{"formula": "NiMoTiHf", "sg": "P4mm", "case": "neutral Ni-site vacancy, 32 atoms per supercell, pure elements as reference", "xc": "hybrid DFT (HSE06)", "remark": "doubtful: it includes the strain energy of another functional's geometry", "formation energy [eV]": 1.9}
{"formula": "Ta4NiP", "sg": "P4/mcc", "xc": "optB86b-vdW", "density of electronic states g(E) within roughly 0.4 eV on either side of the Fermi level [states/eV per atom]": 0.740}
{"formula": "GaCoMnNb", "case": "slab model of the (110) surface, thickness ≈ 10 Å, Rh substituted for the outermost Co", "xc": "DFT (PBEsol)", "work function Φ [eV]": 4.6}
{"formula": "Au4NiY5", "sg": "P4/mmm", "case": "(1 0 1) surface plane, thickness t = 6.9 Å", "xc": "DFT (r2SCAN)", "⟨dNN⟩ [Å]": 2.834, "vertical distance between the film's topmost and bottommost nuclei [Å]": 5.993, "smallest interatomic separation [Å]": 2.432}
{"formula": "IrV9", "sg": "C2/m", "case": "(1 0 0) surface plane, thickness t = 12.0 Å", "xc": "DFT (r2SCAN)", "work function Φ [eV]": 3.8}
{"formula": "ordered Mg0.5Cd0.5Se", "sg": "Cm", "case": "(0 1 0) surface plane, thickness t = 4.3 Å", "xc": "DFT-LDA", "VBM depth below vacuum [eV]": 6.3}
{"formula": "CdMgSSe", "sg": "P4/mmm", "case": "(1 1 0) surface plane, thickness t = 10.9 Å", "xc": "PBEsol+D3(BJ)", "remark": "doubtful: it includes the strain energy of another functional's geometry", "specific surface energy [J/m2]": 0.7}
{"formula": "Zr3Hf4C7", "sg": "R-3m", "xc": "DFT (PBEsol)", "density of electronic states g(E) within roughly 0.4 eV on either side of the Fermi level [states/eV per atom]": 0.154}